Computed values

compound	system	theory	remark	principal ²⁷Al hyperfine value (smallest in size) [MHz]	principal ²⁷Al hyperfine value (middle in size) [MHz]	principal ²⁷Al hyperfine value (largest in size) [MHz]
wurtzite aluminum nitride	(Ga_Al + Vac_Al) complex, charge -2, spin 1/2, about Cs symmetry, nucleus: Al with 4 N at 1.80 to 1.93 Å, 3.8 Å from the atom with the most spin, mean of 2 alike	HSE06	the isotropic part lacks core polarization	-0.88	-1.78	-1.88